DFT results

MVS gives a 2D slab of SiSbSe3 (R-3, #148) (2 layers) an electron affinity χ of 3.9 eV.